Computed values

1. diamond cubic Si in Fd-3m, Au on Si's site next to C on Si's site, charge 0, spin 1/2, about Cs symmetry, nucleus: Si with 4 Si at 2.36 Å, 3.87 Å from the atom with the most spin: DD-PBE0 on HSE06 geometries net spin on the atom (in its Voronoi cell) 0.022 electrons
2. 4H-SiC in P63mc, Si on C's site next to a vacancy of C, 4H polytype, charge +1, spin 1/2, on the quasi-cubic site of C and the quasi-cubic site of C, about C1 symmetry, nucleus: Si with 3 C at 1.87 to 1.92 Å and 1 Si at 2.56 Å, 3.3 Å from the atom with the most spin: r²SCAN on HSE06 geometries net spin on the atom (in its Voronoi cell) 0.057 electrons